{"formula": "Ta7V", "sg": "Pmmm", "case": "-0.8% biaxial strain in the (100) plane", "xc": "PET-OMat-S (machine-learned potential)", "strain energy [meV atom⁻¹]": 1.233, "mean biaxial stress (tension positive) [GPa]": -1.443}
{"formula": "Ta3PdNi2", "sg": "P4/mmm", "xc": "HSE06 hybrid DFT", "atomic volume [Å³ per atom]": 15}
{"formula": "dipalladium silicide (Pd2Si)", "sg": "Fm-3m", "xc": "PET-OMat-S (machine-learned potential)", "isotropic shear modulus μ (Hill approximation) [GPa]": 35.36, "aggregate Young's modulus Y (VRH) [GPa]": 98.68, "C11 [GPa]": 195.5, "C12 [GPa]": 137.7, "C44 [GPa]": 40.47, "Poisson's ratio ν_H in the Hill approximation": 0.395}
{"formula": "YLuN2", "sg": "P-3m1", "case": "at 8 GPa", "xc": "MS1", "atomic volume [Å³ per atom]": 13}
{"formula": "paraelectric lithium metaniobate", "sg": "R-3c", "xc": "SevenNet-l3i5 (machine-learned potential)", "isotropic shear modulus μ (Hill approximation) [GPa]": 80.25, "aggregate Young's modulus Y (VRH) [GPa]": 202.6, "C11 [GPa]": 254.3, "C12 [GPa]": 77.85, "C13 [GPa]": 97.89, "C33 [GPa]": 224.6, "lab value": "LiNbO3 (R3c): Young's modulus 170 GPa; LiNbO3 (trigonal, R3c): shear modulus 66.2 GPa (single crystal, 293 K, Hill average of single-crystal constants, adiabatic, resonance)"}
{"formula": "MoCrW", "sg": "P-4m2", "xc": "DFT (PBEsol)", "heat of formation [eV atom⁻¹]": 0.3}
{"formula": "KAuCdSe2", "sg": "P2/c", "xc": "r2SCAN meta-GGA", "hole effective mass (harmonic mean over directions) [m_0]": 0.808, "isotropic shear modulus μ (Hill approximation) [GPa]": 8.09, "aggregate Young's modulus Y (VRH) [GPa]": 21.62, "Poisson's ratio ν_H in the Hill approximation": 0.337, "longitudinal acoustic velocity (polycrystalline average) [km s⁻¹]": 2.374}
{"formula": "Mo2RuNiSi2", "sg": "F-43m", "xc": "r2SCAN meta-GGA", "atomic volume [Å³ per atom]": 15}
{"formula": "SrHfP2O8", "sg": "P-3", "xc": "AM05", "remark": "doubtful: it includes the strain energy of another functional's geometry", "heat of formation [eV atom⁻¹]": -2.8}
{"formula": "CsICl6", "sg": "R-3", "xc": "WC", "median energy of optical excitations [eV]": 4.721}
{"formula": "Cs3K2AgSb2", "sg": "R-3m", "case": "-3.6% biaxial strain in the (10-10) plane, other dimensions held", "xc": "sX-LDA", "calculated bandgap [eV]": 1.3}
{"formula": "Fe4IrPd3", "sg": "P4/mmm", "xc": "r2SCAN meta-GGA", "ρ_calc [g/cc]": 11.12, "mean NN distance [angstrom]": 2.654, "cell length a [angstrom]": 2.742, "unit-cell parameter c [angstrom]": 14.59, "mean distance between the iridium site and the 12 closest atoms [angstrom]": 2.661}
{"formula": "C6H5FN2", "sg": "P-1", "case": "at 4 GPa", "xc": "rVV10", "remark": "doubtful", "hole effective mass (harmonic mean over directions) [m_0]": 3.654}
{"formula": "Sc6Ag2Ga3Sn", "sg": "I4mm", "xc": "HSE06 hybrid DFT", "calculated bandgap [eV]": 0.0}
{"formula": "K2PdF3I", "sg": "Amm2", "xc": "SevenNet-l3i5 (machine-learned potential)", "heat of formation [eV atom⁻¹]": -1.9}
{"formula": "CoGaAl", "sg": "P42/mmc", "case": "+3% uniaxial strain along [001]", "xc": "HSE06 hybrid DFT", "calculated bandgap [eV]": 0.0}